Simulation summary

CuNpPO (100) (P4/nmm) (slab thickness = 3.7 Å) was studied in r2SCAN+SOC, where its largest atomic spin magnetic moment equals 3.328 μ_B.
Within r2SCAN+D3(BJ)-ATM, magnesium-site calcium (CaMg) in chalcopyrite magnesium silicon phosphide (site fraction 1/10) is found to have an energy of substitution of -0.34 eV.
Within r2SCAN meta-GGA, the (001) surface of HfMoGe (Pnma) (8.3 Å film) is found to have a surface energy of 2.31 J m⁻².
In3Au2Sb3P2 (C2/m) was studied in MACE-MPA-0 (machine-learned potential) (remark: doubtful: the cell and its end members may not have kept one structure), where its ΔE_mix vs. C2/m In3Au2Sb5 and C2/m In3Au2P5 equals -5.169 meV atom⁻¹.
Molybdenum-site zinc (ZnMo) in layered hexagonal MoMgN2 (site fraction 1/8) was studied in M06-HF (remark: doubtful: the moment doesn't fit the electron count, so bands are partly filled on this k-mesh), where its calculated largest gap near EF equals 0.422 eV, its calculated HOMO-LUMO energy gap ΔEHL equals 0.000 eV, its total magnetic moment per cell equals 1.5 μ_B and its largest atomic spin magnetic moment equals 0.547 μ_B.
The (100) surface of FrNaH2 (P4/nmm) (9.0 Å film) was studied in DFT (PBEsol), where its valence band maximum below the vacuum level equals 3.62 eV.
Mo5B2As (I4/mcm) was studied in PET-OMat-S (machine-learned potential), where its Hill-averaged shear modulus GH equals 100.3 GPa, its isotropic Young's modulus in the Voigt–Reuss–Hill (VRH) scheme equals 264.8 GPa, its C11 equals 404.1 GPa, its C12 equals 159.4 GPa, its C13 equals 195.5 GPa and its C33 equals 306.4 GPa.
AlIn2BSb4 (010) (Cm) (slab thickness = 4.3 Å) was studied in DFT (PBEsol), where its calculated band gap equals 1.05 eV.